{"compound": "atomic Cl on GaN(0001) with OH on 75% and H2O on 25% of the top Ga atoms", "system": "coverage 0.95 per nm²", "method": "r2SCAN+rVV10", "remark": "not checked against measurements; the slab has an unscreened polarization field; the surface is metastable, as it has a lower form", "E_slab+ads − E_slab − E_ads,free [eV]": -0.89, "E_ads (vs. ½ Cl2) [eV]": 0.42}
{"compound": "hydrogen-containing amorphous carbon (36 at.% H, cell formula C96H54)", "system": "one triplet O2 molecule, at one cell's lowest site, centred 2.88 Å from the nearest atom of the undisturbed glass, closest contact O to H 2.67 Å, at rest", "method": "r2SCAN+rVV10", "remark": "the glass is a bond-switching model; the search can miss sites where the gas takes an electron or reacts; another electronic state may be lower", "net charge of the molecule from Bader analysis [e]": -0.06, "on-molecule spin as a fraction of the free-molecule spin (S/S_free)": 0.97, "bond length r of the molecule [Å]": 1.232, "maximum atomic displacement of the glass [Å]": 0.01, "strain energy of the glass network [eV]": 0.00}
{"compound": "a-SiO2 (4.1 OH/nm²)", "system": "reaction Ru(tmm)(CO)3 → Ru(tmm)(CO)2* + CO (Ru(tmm)(CO)3 = tricarbonyl(trimethylenemethane)ruthenium) at a full inhibitor layer of butyltrihydroxysilane (bound by Si(nBu)(OH)3 + H* → SiC4H11O2* + H2O; 2.8 per nm²), less one molecule per cell,, 1.45 nm² cell, gas at 10 Pa", "method": "transition-state theory on optB88-vdW//r2SCAN+rVV10", "remark": "not checked against measurements; one patch of a glass that a learned potential made; the slab has a lower form; with estimated vibrations", "log10(net TOF / s⁻¹) at 150 °C, without competing reactions": -11.8, "log10(net TOF / s⁻¹) at 250 °C, without competing reactions": -9.8, "log10(net TOF / s⁻¹) at 350 °C, without competing reactions": -8.5}
{"compound": "silicon (Si)", "space_group": "Fd-3m, #227", "system": "Cl interstitial at the 90° Shockley partial dislocation, Burgers vector 1/6⟨112⟩, line along ⟨110⟩, glide plane (111), core structure: glide set, with the double-period reconstruction, one defect per 15.4 Å of line", "method": "r²SCAN", "Cl nearest-neighbour distance at the dislocation core (q = +1) [Å]": 2.19, "q_Löwdin(Cl) at the dislocation core, defect charge q = +1 [e]": -0.04, "distance of the lowest-energy site from the dislocation core centre, charge state +1 [Å]": 2.7, "percentage excess in Voronoi volume, in the pristine core, at its preferred site in charge state +1 [%]": 3.6}
{"compound": "zinc-blende InP", "space_group": "F-43m", "system": "Si on In's site next to a vacancy of In, charge -2, Cs symmetry, local vibrational mode: the 6th highest of 6 found about its light atoms, in a phonon gap", "method": "r²SCAN", "remark": "its lab check passed, but had no case like this; further local modes may be missing", "²⁸Si→³⁰Si isotope shift of the harmonic frequency for the defect's Si atom [cm⁻¹]": -1.9}
{"compound": "pseudomorphic Ni on Ag(100)", "system": "1 monolayer", "method": "r2SCAN+rVV10", "WF [eV]": 4.50, "closest film–substrate contact to Ag, first film layer [Å]": 2.64, "average Bader charge of the first-layer atoms [e]": 0.10, "top-layer spin magnetic moment per atom (Hirshfeld, absolute value) [μB]": 0.94, "top-layer d-band centroid relative to the Fermi energy [eV]": -1.48}
{"compound": "amorphous In-Ga-Zn oxide (In:Ga:Zn = 1:1:4)", "system": "Ga atom (with a share of the trapped electrons; neighbours O at 1.89, 1.91 and 1.94 Å; nearest metal Zn at 2.93 Å; 2.48 Å from the defect) at interstitial H (charge -1; as a hydroxyl; nearest metals Ga at 2.5 Å, In at 2.5 Å, In at 2.6 Å, In at 2.7 Å and Zn at 2.8 Å)", "method": "HSE06 on r2SCAN geometries", "remark": "such values missed their lab check; a learned potential made the glass; it may ionize in a larger cell; metals trap two of the electrons, and in HSE06 such forms are almost never as stable as charge +1; includes a lasting rearrangement of the glass", "nuclear quadrupole coupling constant C_Q of ⁷¹Ga [MHz]": -11.8, "EFG asymmetry parameter η": 0.51}
{"compound": "gas-phase ion-pair formation e⁻ + MoO(NMe2) → MoO⁺ + NMe2⁻ + e⁻", "method": "B2GP-PLYP-D3(BJ)//ωB97X-D3(BJ)", "remark": "not checked against measurements; a ground state's spin is unsure", "minimum energy thermochemically required for the reaction at 0 K [eV]": 10.70}